GGA-PBE run on ordered NiGe₀.₅Si₀.₅ (P2₁), under biaxial strain of +1% in the (001) plane, other dimensions fixed finished: density of states within about 0.2 eV of the Fermi energy = 0.371 states/eV per atom